Calculated properties

| Crystal | Symmetry | Case | Method | Result |
|---|---|---|---|---|
| bare monoclinic-phase HfO₂ (1̄11) substrate | - | surface O atom (bonded to 2 Hf, and to Al of the adsorbate; level with the adsorbate-free surface's top heavy atom) beside intact adsorbed AlMe3, coverage = 0.76/nm2 | r2SCAN on r2SCAN+rVV10 geometries | Bader charge of O (ground state) -1.42 e; Bader charge of O (with the core hole, counting its charge) -0.85 e |
| SiO2 | P41212 | α-cristobalite structure | r2SCAN | Bader charge of O (on the site beside 2 Si) -1.64 e; Bader charge of Si (on the site beside 4 O) 3.27 e |